Computed values

According to r2SCAN+D3(BJ), a neutral C interstitial in BaLaPt8B2 [P6/mmm] (36-atom cell, from the pure elements) has a formation energy of 3.00 eV.
At the MACE-MPA-0 (machine-learned potential) level, AlInBi4Se8 [P2/m, No. 10] shows a heat of formation of -0.42 eV atom⁻¹.
According to PBE0-1/3, CaScInO4 [Cmc2_1, No. 36] has a calculated electronic band gap of 6.63 eV.
According to r2SCAN, the W_Ti defect in Ti4Cu3O12 [Im-3, No. 204] (1/8 substitution) has a density of states N(E) averaged over approximately EF ± 0.4 eV of 0.344 states/eV per atom.
At the HSE06 level, the (110) surface of Ta4W5Mo [P4/mmm] (4.5 Å film) shows a calculated electronic band gap of 0.00 eV.
At the PBEsol level, the (100) facet of KNaSmNbO5 [P4/nmm, No. 129] (thickness t = 5.6 Å) shows a total magnetic moment per atom of 0.56 μB/atom.
At the optB88-vdW level, B5N4As [I-4m2, No. 119] (remark: doubtful: the gap is so narrow that the bands may be crossed or inverted) shows a calculated electronic band gap of 0.09 eV.
According to r2SCAN, the V_Nb⁰ defect (site 1 of 2) in Nb4GeSe8 [P-1, No. 2] (vs. pure elements, 26 atoms/cell) (remark: doubtful: it includes the strain energy of another functional's geometry) has a formation energy of 3.28 eV.
At the PBEsol level, the (100) surface of BaMnP [P4/nmm] (3.8 Å film) shows a density of states N(E) averaged over approximately EF ± 0.2 eV of 0.873 states/eV per atom and a highest spin moment of any atom of 2.256 μB.
According to PBEsol, the (010) facet of ordered Mg0.5Zn0.5O [Pmc2_1, No. 26] (thickness t = 16.8 Å) has an E_surf of 1.32 J/m^2.
According to HSE06, the V_Ba⁰ defect (12-fold site) in Ba3SnO [Imma, No. 74] (calculated in a cell of 30 atoms) has a calculated energy gap between occupied and unoccupied states of 0.000 eV.
According to rev-vdW-DF2, the Na_Ba defect in rhombohedral BaBiO3 (1/6 substitution) has a density of states N(E) averaged over approximately EF ± 0.4 eV of 0.148 states/eV per atom.
According to optPBE-vdW, a 2D slab of Cu2MoSe4 [I-42m, No. 121] (4 monolayers) has an electron effective mass of 0.90 m_e.
According to r2SCAN+D3(BJ)-ATM, the Ge_Al defect (6-fold site) in Ti6Al7 [R-3m, No. 166] (1/28 substitution) has a density of states N(E) averaged over approximately EF ± 0.4 eV of 0.567 states/eV per atom.
At the PBEsol level, LaNi4Ga6 [P-6m2, No. 187] shows a density of states N(E) averaged over approximately EF ± 0.4 eV of 0.433 states/eV per atom and a Γ-point frequency of the computational cell's topmost phonon branch of 236.4 cm-1.
According to GFN1-xTB (tight binding), Ti5MoSe8 [P-1, No. 2] (near pair) has a density of states N(E) averaged over approximately EF ± 0.4 eV of 2.383 states/eV per atom.
At the r2SCAN+SOC level, the (10-10) facet of Ti2Rh3Cu [P-3m1, No. 164] (thickness t = 7.4 Å) shows a density of states N(E) averaged over approximately EF ± 0.2 eV of 0.734 states/eV per atom.
At the HLE16 level, Li3CuCl4 [R3m] shows an average high-frequency dielectric constant of 2.249, an orientationally averaged refractive index in the long-wavelength limit of 1.500 and a linear birefringence (e-ray index minus o-ray index) of -0.014.
According to r2SCAN, Bi substituting for Sb (site 2 of 2) in CsNaMg2Sb2 [P4mm] (1 in 8) has a substitutional energy of 0.39 eV.
According to r2SCAN, the (010) facet of SrYAuSe3 [P2_1/m, No. 11] (thickness t = 8.2 Å) has an electron affinity χ of 3.59 eV.
At the HSEsol level, a sheet of Hf3TiS5Se3 [Cm] (2 layers) (remark: doubtful) shows an ionization potential (IP) of 6.45 eV.
According to r2SCAN+SOC, the V_Ti⁰ defect (site 1 of 2) in Ti3Ir [Immm, No. 71] (supercell size: 36 atoms, chemical potential limit: Ti-rich) (remark: doubtful: it includes the strain energy of another functional's geometry) has a formation energy of 3.50 eV.
According to r2SCAN, the (100) surface of Tl2HgGeTe4 [I-42m] (12.5 Å film) has an electron affinity χ of 4.58 eV.
At the r2SCAN level, the (100) surface of Mo2N [Pmmn] (4.3 Å film) shows a work function φ of 3.96 eV. Measurements on Mo2N (phase not stated) find a work function of 5.33 eV.
According to LDA, MnGa3 [P4_2/mnm, No. 136] has a density of states N(E) averaged over approximately EF ± 0.4 eV of 0.511 states/eV per atom, a spin polarisation of the electronic states near the Fermi level of 12.92 % and a highest spin moment of any atom of 0.638 μB.
According to r2SCAN, the (100) facet of ordered Ge0.5Si0.5C [Ama2, No. 40] (thickness t = 13.2 Å) (remark: doubtful: the cells may differ in a second way, such as a distortion that only some of them made, so their differences needn't come from the stated change) has an E_surf of -0.27 J/m^2.
According to LDA, the Sn_As defect in Sr4As2Te [I4_1/amd, No. 141] (1/8 substitution) (remark: doubtful: it includes the strain energy of another functional's geometry) has a substitutional energy of 2.31 eV.
According to HSE06, the (110) facet of Pt4NiCu5 [C2/m, No. 12] (thickness t = 10.9 Å) (remark: doubtful: it includes the strain energy of another functional's geometry) has an E_surf of 1.91 J/m^2.
According to HSE06, the V_N⁰ defect (site 2 of 4) in Hf3Zr2CN4 [R3m, No. 160] (calculated in a cell of 30 atoms) has a density of states N(E) averaged over approximately EF ± 0.4 eV of 0.245 states/eV per atom.
At the HLE16 level, Cl substituting for Se in Cd8SeTe7 [P3m1] (1 in 4) (remark: doubtful: the moment doesn't fit the electron count, so bands are partly filled on this k-mesh) shows a total magnetic moment per cell of 0.799 μB and a highest spin moment of any atom of 0.067 μB.
At the r2SCAN level, AgZn2GaTe4 [Pm, No. 6] shows a volume per atom of 29.8 Å³ per atom.
At the MACE-MPA-0 (machine-learned potential) level, the In_i⁰ defect in MgAu6In [P-6m2, No. 187] (vs. pure elements, 24 atoms/cell) shows a formation energy of 2.01 eV.